Formula; Space group; Functional; Calculated least direct gap [eV]; Calculated band gap with spin-orbit coupling [eV]; Density [g/cm³]; Energy above competing phases [meV/atom]
rhombohedral ScSbTe3; R3m; r2SCANh; 1.20; 0.63; 5.71; 18